Calculated properties

We ran HSE06 on r2SCAN geometries on an O atom (bonded to 4 In; 3.30 Å from the defect) at an O vacancy holding one H (charge -1; as H on metal; the missing O was bonded to 1 In, 1 Ga and 1 Zn; nearest metals Ga at 1.8 Å, Zn at 1.9 Å, Zn at 2.5 Å, In at 2.7 Å and Ga at 3.6 Å) in a-In–Ga–Zn–O with cation ratio In:Ga:Zn = 2:1:2 (remark: such values missed their lab check; a learned potential made the glass; it may ionize in a larger cell; metals trap two of the electrons, and in HSE06 such forms are almost never as stable as charge +1) and found that its ¹⁷O quadrupolar coupling constant C_Q is -2.65 MHz.

We ran LAK on r2SCAN geometries on an O atom (bonded to 2 In and 2 Ga; to 2 In and 1 Ga without the defect; 2.57 Å from the defect) at an O vacancy holding two H (charge 0; as two H on metals; the missing O was bonded to 1 In, 1 Ga and 1 Zn; nearest metals Ga at 1.7 Å, Zn at 2.0 Å, In at 2.6 Å, Zn at 3.0 Å and In at 3.6 Å) in amorphous InGaZnO4 with a low mass density of 5.24 g cm⁻³ (remark: such values missed their lab check; a learned potential made the glass; includes a lasting rearrangement of the glass) and found that its ¹⁷O quadrupolar coupling constant C_Q is 3.69 MHz.